We ran PBEsol on r2SCAN+rVV10 geometries on Zr-doped PbTiO$_3$ perovskite (4 Zr replacing Ti per 8 f.u.) (disorder modeled by one SQS, zero external stress, Cc space group, a ≤ b ≤ c in pseudocubic notation) (remark: not checked against measurements) and found that its average zirconium Born charge along a is 6.02 e, its average Born effective charge of Zr along the b axis is 6.00 e, its mean Zr Born charge Z* parallel to the c axis is 6.00 e, its average oxygen Born charge along a is -3.19 e, its average Born effective charge of O along the b axis is -3.09 e and its mean O Born charge Z* parallel to the c axis is -3.09 e.

We ran PBEsol on r2SCAN+rVV10 geometries on perovskite SrZrO3 with 2 Y for Sr and 1 Sr vacancy in 8 formula units (lowest arrangement found, stress-free, space group Pm, pseudocubic axes a ≤ b ≤ c) (remark: not checked against measurements) and found that its average zirconium Born charge along a is 5.65 e, its average Born effective charge of Zr along the b axis is 5.82 e, its mean Zr Born charge Z* parallel to the c axis is 5.92 e, its average oxygen Born charge along a is -2.71 e, its average Born effective charge of O along the b axis is -2.75 e and its mean O Born charge Z* parallel to the c axis is -2.81 e.

When a (110) SrTiO$_3$/SrZrO$_3$ perovskite SL (2:2 layering, zero stress, Pc, pc axes labelled a ≤ b) is calculated with PBEsol on r2SCAN+rVV10 geometries (remark: not checked against measurements), the average zirconium Born charge along a is 6.37 e, the average Born effective charge of Zr along the b axis is 6.37 e, the mean Zr Born charge Z* parallel to the c axis is 6.00 e, the average oxygen Born charge along a is -2.96 e, the average Born effective charge of O along the b axis is -2.96 e and the mean O Born charge Z* parallel to the c axis is -2.75 e.